First-principles data

## Sb2Se3 (Pnma), sheet, 3 layers
DFT-LDA results
direction-averaged hole mass m<sub>h</sub> (harmonic mean): 0.354 m_0

## YAl2InN4 (Cmmm)
PW91 results
remark: doubtful
direction-averaged hole mass m<sub>h</sub> (harmonic mean): 0.622 m_0

## Cu2ClBr (Pmc21)
DFT-LDA results
direction-averaged hole mass m<sub>h</sub> (harmonic mean): 0.489 m_0

## ordered Ba<sub>0.5</sub>Sr<sub>0.5</sub>F<sub>2</sub> (No. 166)
GGA-PBE results
remark: doubtful
direction-averaged hole mass m<sub>h</sub> (harmonic mean): 4.059 m_0